When atomic F adsorbed on dried amorphous SiO2, with strained, exposed Si and 1.4 free OH per nm² (areal density of adsorbates: 0.69 nm⁻²) is calculated with r²SCAN+rVV10 (remark: one small patch, and a learned potential made the glass; the surface is metastable, as it has a lower form), the deformation energy of the surface is 2.75 eV, the interaction energy between the deformed adsorbate and the deformed surface is -5.88 eV, the dispersion component of the adsorption energy from the nonlocal correlation functional is -0.06 eV, the ΔZPE of adsorption is 0.07 eV and the highest harmonic vibrational frequency of the adsorbate is 907 1/cm.

We ran r²SCAN+rVV10 on free-standing InSe monolayer with Na at the In site (remark: the same atoms are lower as another defect; one charge is never the lowest in HSE06 (negative U); such values missed their lab check) and found that its (2+/1+) level relative to the valence band maximum is -0.10 eV, its (2+/1+) level's depth below the conduction band minimum is 2.17 eV, its ε(+2/+1) − E<sub>vac</sub> is -6.37 eV, its (1+/0) level relative to the valence band maximum is -0.30 eV, its (1+/0) level's depth below the conduction band minimum is 2.37 eV and its ε(+1/0) − E<sub>vac</sub> is -6.57 eV.

We ran LAK on r²SCAN geometries on an O vacancy (charge +1; the missing O was bonded to 4 Zn; nearest metals Zn at 1.7 Å, Zn at 2.1 Å, Zn at 2.1 Å, Zn at 2.6 Å and Zn at 3.2 Å) in amorphous Ga-Zn-O with Ga:Zn = 1:2 (remark: not checked against measurements; a learned potential made the glass; this form is never the stable one in HSE06) and found that its rms width of the whole ESR spectrum from In, Ga and H hyperfine coupling is 4.8 mT, its RMS field spread σ<sub>B</sub> of the whole In, Ga and H EPR hyperfine pattern about its center of gravity (largest single-nucleus contribution excluded) is 1.7 mT and its spin PR (fraction of the ~160-atom supercell) is 0.067.

We ran ωB97X-D3(BJ) on the transition state of the gas-phase ligand exchange MoF6 + BCl3 → MoClF5 + BCl2F (singlet path, step 2 of 2) and found that its B-F bond distance (bond that forms during the reaction) is 1.42 Å and its Mayer bond index of the B-F bond that the reaction creates is 0.85.